{"formula": "F5 K1 Th1", "sg": "C2/c", "xc": "r2SCAN", "E_form [eV/atom]": -4.08}
{"formula": "MoOF3 (molybdenum oxytrifluoride)", "sg": "Cm", "xc": "r²SCAN+U+rVV10", "occupation n_4d per Mo atom": 3.3, "Mo 4d-band center vs. VBM (occupied states) [eV]": -5.27, "occupation n_2p per O atom": 4.6, "O 2p-band center vs. VBM (occupied states) [eV]": -4.56, "occupation n_2p per F atom": 5.5, "F 2p-band center vs. VBM (occupied states) [eV]": -4.53}
{"formula": "Ag1 Al3 La2 Pt4", "sg": "P-4m2", "xc": "r2SCAN", "Drude plasma energy ħΩ_p [eV]": 4.04, "Fermi-surface rms average of vF [×10⁵ m/s]": 4.52, "resistivity–mean free path product (ρλ) [×10⁻¹⁶ Ω m²]": 14.9, "ħω_p,min [eV]": 2.88, "maximum plasma energy ħω_p [eV]": 4.51, "ρ × λ (best axis) [×10⁻¹⁶ Ω m²]": 11.6}
{"formula": "SrHfN2", "sg": "P4/nmm", "xc": "r2SCAN", "mean Bader basin volume V_Bader of Sr [Å^3]": 18.8, "mean Bader basin volume V_Bader of Hf [Å^3]": 11.7, "mean Bader basin volume V_Bader of N [Å^3]": 18.1}
{"formula": "Dy2HfS5", "sg": "Pnma", "xc": "r2SCAN", "me* along b [m₀]": 0.48, "me*[001] [m₀]": 0.82, "conduction-band effective mass along a [m₀]": 1.1}
{"formula": "Cu2 Eu1 K1 Te4", "sg": "P4mm", "xc": "r²SCAN+rVV10", "E_form [eV/atom]": -0.79}
{"formula": "Co1 O4 Zn3", "sg": "Pmn21", "xc": "HSE06", "calculated min. direct gap [eV]": 2.22}
{"formula": "H2 K1 Na1 S2", "sg": "C2/m", "xc": "HSE06", "calculated min. direct gap [eV]": 4.33, "calculated band gap including spin-orbit coupling [eV]": 4.33}
{"formula": "In1 Ni9 Ti2", "sg": "P4/mmm", "xc": "r2SCAN", "E_form [eV/atom]": -0.33}
{"formula": "Fe3 Ir1 Ti2", "sg": "P63/mmc", "xc": "r2SCAN", "N(EF) with SOC [per eV per atom]": 0.90, "E_coh (SOC) [eV/atom]": 5.27}
{"formula": "Nb2PtAl", "sg": "P4/mmm", "xc": "r2SCAN", "unscreened Drude ħω_p [eV]": 5.94, "lowest of the three principal unscreened plasma energies [eV]": 4.97, "lowest plasmon excitation energy [eV]": 18.69, "negative of the ratio of the real to the imaginary part of the permittivity at 633 nm": 0.27, "absorptance averaged over the solar spectrum in the opaque limit [%]": 32, "light transmittance τv of a 10 nm layer [%]": 19}
{"formula": "S5 Sc1 Y4", "sg": "I4/mmm", "xc": "r2SCAN", "unscreened Drude ħω_p [eV]": 6.31, "lowest of the three principal unscreened plasma energies [eV]": 6.12, "lowest plasmon excitation energy [eV]": 3.02, "above-plasmon transparency window width [eV]": 0.00, "negative of the ratio of the real to the imaginary part of the permittivity at 633 nm": 3.5, "absorptance averaged over the solar spectrum in the opaque limit [%]": 22}